At the r²SCAN level, the (001) facet of BaCuN in C2/c shows a surface energy of 0.68 J/m2.
According to r²SCAN, the (011) facet of Na4FeAl3O8 in P1 (remark: may be polar) has a surface energy of 1.33 J/m2.
At the r²SCAN level, the (010) facet of CaH4As2O8 in P-1 (remark: may be polar) shows a surface energy of 0.44 J/m2.
At the r²SCAN level, the (11-20) facet of Cr5Ga in P-3m1 shows a surface energy of 2.20 J/m2.